Computed values

formula & system & theory & remark & result \\
\hline
(0001)-oriented β-Si$_{3}$N$_{4}$ covered by NH$_{2}$ and NH species at respective areal densities of 6.0 and 6.0 per nm² & etch step (*N)2(*NH)SiF + PF5(g) → (*N)2SiF2···*NH(PF4) (PF5 adding across the Si-N back bond (to *NH)), supercell cross-section 1.50 nm² & RPBE//r²SCAN+rVV10 & r2SCAN+rVV10 missed its lab check on barriers; a higher saddle may lie on the way; other bonds change too; the saddle covers only a later part of the step & activation energy E$_{a}$ with respect to the adsorbed reactant state 4.38 eV; relative TS energy (separated reactants = 0) 4.63 eV; E$_{a}$,overall (largest value of later-state energy minus earlier-state energy) 4.63 eV \\
amorphous HfO2 with 6.7 OH per nm² & dimethylbis(methylcyclopentadienyl)hafnium adsorbed, 1.19 nm² cell & r²SCAN+rVV10 & crowded by its periodic images; one patch of a glass that a learned potential made & d$_{min}$(C_molecule–Hf_surface) 3.02 Å; total Bader charge of the adsorbed molecule 0.02 e \\